{"formula": "triclinic Ag2NiGeS4", "sg": "P1", "xc": "DFT-r2SCAN", "formation energy from the elements [eV per atom]": -0.33}
{"formula": "tetragonal Ca4MgPd3", "sg": "I4/mcm", "xc": "DFT-r2SCAN", "formation energy from the elements [eV per atom]": -0.58}
{"formula": "YSc11", "sg": "P6/mmm", "xc": "DFT-r2SCAN", "formation energy from the elements [eV per atom]": 0.07}
{"formula": "rhombohedral Ba3Mo2O6N2", "sg": "R-3m", "xc": "DFT-r2SCAN", "formation energy from the elements [eV per atom]": -2.36}
{"formula": "tetragonal La2NiRh4Ge3", "sg": "P-4m2", "xc": "DFT-r2SCAN", "formation energy from the elements [eV per atom]": -0.82}
{"formula": "rhombohedral CaLa2NbO6", "sg": "R-3", "xc": "DFT-r2SCAN", "formation energy from the elements [eV per atom]": -3.35}
{"formula": "cubic Y2Pt6B", "sg": "Fm-3m", "xc": "DFT-r2SCAN", "formation energy from the elements [eV per atom]": -1.04}
{"formula": "Ca4RhGe", "sg": "C2/c", "xc": "DFT-r2SCAN", "formation energy from the elements [eV per atom]": -0.49}
{"formula": "Lu2Ni3Si5", "sg": "Ibam", "xc": "DFT-r2SCAN", "formation energy from the elements [eV per atom]": -0.77}
{"formula": "Cs2NaRh3F12", "sg": "R-3m", "xc": "DFT-r2SCAN", "formation energy from the elements [eV per atom]": -2.28}
{"formula": "cubic Co4RhPd", "sg": "F-43m", "xc": "DFT-r2SCAN", "formation energy from the elements [eV per atom]": 0.00}
{"formula": "trigonal RbNaTeF6", "sg": "P312", "xc": "DFT-r2SCAN", "formation energy from the elements [eV per atom]": -2.56}
{"formula": "KFeCr2O7(O2)", "sg": "P21/m", "xc": "r2SCAN+U", "formation energy from the elements [eV per atom]": -1.57}
{"formula": "MnSn3Te4", "sg": "Cmmm", "xc": "r2SCAN+rVV10", "formation energy from the elements [eV per atom]": -0.32}
{"formula": "monoclinic FeCoPd2", "sg": "Cm", "xc": "DFT-r2SCAN", "formation energy from the elements [eV per atom]": -0.07}
{"formula": "Mn3F8·12H2O", "sg": "P-1", "xc": "r2SCAN+U+rVV10", "formation energy from the elements [eV per atom]": -1.51}
{"formula": "tetragonal ScAg8Zn4", "sg": "I4/mmm", "xc": "DFT-r2SCAN", "formation energy from the elements [eV per atom]": -0.09}
{"formula": "cubic Ba3BiI3", "sg": "Pm-3m", "xc": "r2SCAN+rVV10", "formation energy from the elements [eV per atom]": -1.78}
{"formula": "triclinic HgCr2(P2O7)2", "sg": "P-1", "xc": "r2SCAN+U", "formation energy from the elements [eV per atom]": -2.31}
{"formula": "hexagonal Mg3CoPd2Sn3", "sg": "P-62m", "xc": "DFT-r2SCAN", "formation energy from the elements [eV per atom]": -0.37}
{"formula": "monoclinic Na3PaHf2S6", "sg": "C2/m", "xc": "DFT-r2SCAN", "formation energy from the elements [eV per atom]": -1.67}
{"formula": "VNiB3", "sg": "Cmcm", "xc": "DFT-r2SCAN", "formation energy from the elements [eV per atom]": -0.57}
{"formula": "orthorhombic Sc3Ga", "sg": "Immm", "xc": "DFT-r2SCAN", "formation energy from the elements [eV per atom]": -0.36}
{"formula": "tetragonal Ba6ZnIn2", "sg": "P42/mnm", "xc": "DFT-r2SCAN", "formation energy from the elements [eV per atom]": -0.33}
{"formula": "monoclinic Ti2Nb6Rh", "sg": "C2/m", "xc": "DFT-r2SCAN", "formation energy from the elements [eV per atom]": -0.15}
{"formula": "RuRh2", "sg": "I4/mmm", "xc": "DFT-r2SCAN", "formation energy from the elements [eV per atom]": 0.00}
{"formula": "RhCu3Al6", "sg": "Pnnm", "xc": "DFT-r2SCAN", "formation energy from the elements [eV per atom]": -0.36}
{"formula": "rhombohedral Ba4N2Cl", "sg": "R-3m", "xc": "r2SCAN+rVV10", "formation energy from the elements [eV per atom]": -1.22}
{"formula": "trigonal Cs3AcV2O8", "sg": "P-3m1", "xc": "DFT-r2SCAN", "formation energy from the elements [eV per atom]": -2.77}
{"formula": "trigonal ordered LaGa0.5Al0.5Br", "sg": "P3m1", "xc": "r2SCAN+rVV10", "formation energy from the elements [eV per atom]": -1.43}
{"formula": "monoclinic Cs4AsBr", "sg": "C2/c", "xc": "r2SCAN+rVV10", "formation energy from the elements [eV per atom]": -0.95}
{"formula": "rhombohedral NbVMnNi9", "sg": "R3m", "xc": "DFT-r2SCAN", "formation energy from the elements [eV per atom]": -0.20}